First-principles data

Nb4Ta4AsP7 in Cm, neutral Nb-site vacancy (site 4 of 4), 32-atom cell, from the pure elements by PET-OMAD-S (machine-learned potential) => defect formation energy 3.84 eV
Ga3NiRh2 in P4/mmm, neutral Ni-site vacancy, 24-atom cell, from the pure elements by MS1 (remark: doubtful: it includes the strain energy of another functional's geometry) => defect formation energy 0.48 eV